Computed values

ZrCp(NMe2)3 adsorbed on α-cristobalite SiO2(101) with 4.9 single silanols per nm², coverage 0.61 per nm², reacted: ZrC11H24N3 (with H from the surface, on O); rev-vdW-DF2//r²SCAN+rVV10 (remark: the same calculation in r2SCAN+rVV10 missed its lab check; other products may be lower); ΔE_ads, reactive, from the gas phase (exothermic < 0) -2.06 eV